Simulation summary

formula	symmetry	case	functional	remark	result
cubic diamond (C)	-	substitutional germanium dopant paired with an interstitial hydrogen atom, total magnetization (μB): 0 for q = +1, 1 for q = 0	HSE06 hybrid DFT	it has rearranged away from the named sites; the pair isn't bound at some charges	transition level ε(1+/0) measured from the VBM 1.43 eV; transition level ε(1+/0) measured down from the CBM 3.87 eV
substitutional N on the O site in amorphous In-Ga-O (In:Ga = 1:5)	-	Ga–O bond distances of 1.84, 1.91 and 1.95 Å at this oxygen site before the defect is introduced	HSE06 hybrid DFT	a learned potential made the glass; not checked against measurements, and a related check on crystals missed; one site in one model	transition level ε(1+/1-) measured from the VBM 1.74 eV
ZnTe	-	interstitial silver atom	r²SCAN+rVV10 with HSE06 band edges	a lower state may be missing; the guest may have taken a host atom's site; spin-orbit coupling matters here, and is left out; less sure for a partly filled d or f shell	transition level ε(1+/1-) measured from the VBM 1.92 eV; transition level ε(1+/1-) measured down from the CBM 0.41 eV
fluorite CaF2	-	substitutional rhodium on the calcium site	G0W0@r²SCAN + r²SCAN relaxation energies	less sure for a partly filled d or f shell; a charge may not be stable; an unsure finite-size correction; the host's gap may be too narrow; not converged with the cell's size; not checked against measurements	transition level ε(3-/5-) measured from the VBM 11.28 eV
cuprite Cu2O	-	substitutional zinc on the copper site paired with an oxygen vacancy, lowest-energy configuration for each charge state	DD-r²SCAN	not checked against measurements	transition level ε(1+/0) measured from the VBM 1.23 eV; pressure coefficient of the (+1/0) charge transition level with respect to the valence band edge 11 meV/GPa; d[EC − ε(+1/0)]/dP 10 meV/GPa
α-quartz GeO2	P3121, #152	germanium vacancy, spin-polarized, total moment 0 μB at charge state -2 and 1 μB at charge state -3, not the lowest-energy structure but a metastable one at charge state -2	DD-r²SCAN	one charge is never the lowest (negative U); an unsure charge correction	transition level ε(2-/3-) measured from the VBM 5.80 eV; transition level ε(2-/3-) measured down from the CBM 2.02 eV
monoclinic HfO2	P21/c	C on O's site next to a vacancy of O, on the O site with 4 Hf neighbours at a mean 2.20 Å and the O site with 3 Hf neighbours at a mean 2.08 Å, net spin 0 μB at charge +2 and 1 μB at charge +1, in a metastable form at charge +1	r2SCAN meta-GGA	it has rearranged away from the named sites; one charge is never the lowest (negative U); this method missed its lab check	transition level ε(2+/1+) measured from the VBM 3.63 eV; transition level ε(2+/1+) measured down from the CBM 0.96 eV
alpha-Al2O3	-	substitutional germanium on the aluminum site paired with an oxygen vacancy, total magnetization (μB): 0 for q = -1, 1 for q = -2	DD-r²SCAN	-	transition level ε(1-/2-) measured from the VBM 7.38 eV; transition level ε(1-/2-) measured down from the CBM 2.76 eV
ordered Ga0.875Al0.125As	F-43m, #216	substitutional niobium on the gallium site, chemically ordered alloy, 4a site, 4 As neighbors, mean bond length 2.46 Å	DD-RSH-CAM	spin-orbit coupling matters here, and is left out; less sure for a partly filled d or f shell	transition level ε(1+/0) measured from the VBM 0.34 eV; transition level ε(1+/0) measured down from the CBM 1.36 eV
rhombohedral BaTiO3	-	substitutional calcium on the barium site	HSE06 hybrid DFT	the carriers may be the host's own; a charge may not be stable; the host's gap is unsure	transition level ε(2+/0) measured from the VBM 0.82 eV; transition level ε(2+/0) measured down from the CBM 3.34 eV
monoclinic ZrO2	-	substitutional technetium on the zirconium site, total magnetization (μB): 0 for q = +3, 1 for q = +2	r2SCAN meta-GGA	the host itself traps this carrier about as well; this method missed its lab check	transition level ε(3+/2+) measured from the VBM 0.24 eV; transition level ε(3+/2+) measured down from the CBM 3.91 eV
CO at the S site of a free-standing CdI2-type (1T) HfS2 monolayer	-	-	dielectric-dependent range-separated hybrid r²SCAN	the same atoms are lower as another defect; one charge is never the lowest in HSE06 (negative U); such values missed their lab check	transition level ε(1+/0) measured from the VBM 1.24 eV; transition level ε(1+/0) measured down from the CBM 1.81 eV; ε(+1/0) vs. vacuum -6.25 eV